DFT results

1. Na2CdSe2 (P3m1): r²SCAN+rVV10 electron DOS effective mass 0.14 m0, effective density of states for electrons at room temperature 1.3e+18 cm⁻³, ΔE to next CB 3.12 eV, effective hole mass 0.99 m0, density-of-states mass md* for holes 1.2 m0, effective valence band density of states (300 K) 3.1e+19 cm⁻³